DFT results

When an H atom (neighbours Ga at 1.61 Å (which has 3 O), Zn at 1.72 Å (3 O); nearest O at 2.54 and 2.77 Å) at an O vacancy holding one H (charge +1; as H on metal; the missing O was bonded to 2 Ga and 1 Zn; nearest metals Ga at 1.7 Å, Zn at 1.8 Å, Ga at 2.1 Å, Zn at 3.6 Å and In at 3.6 Å) in amorphous InGaZnO$_4$ generated with a cooling rate of 3 K/ps is calculated with r2SCAN (remark: such values missed their lab check, which had only other elements; a learned potential made the glass; includes a lasting rearrangement of the glass), the electric quadrupole coupling constant C_Q of the ²H nucleus is 0.100 MHz and the EFG asymmetry parameter η is 0.12.